Simulation summary

When W(Hf)–Ca(Hf) in monoclinic hafnium oxide (charge +1, spin 1/2, about C1 symmetry, nucleus: O with 3 Hf at 2.04 to 2.19 Å, 2.8 Å from the atom with the most spin) is calculated with HSE06 (remark: this charge is never the stable one), the ¹⁷O A-tensor eigenvalue of smallest magnitude is -0.61 MHz, the ¹⁷O A-tensor eigenvalue of intermediate magnitude is -1.01 MHz, the ¹⁷O HFC principal value Aii (greatest in magnitude) is -21.2 MHz and the core-polarisation term of the isotropic ¹⁷O HFCC is 5.63 MHz.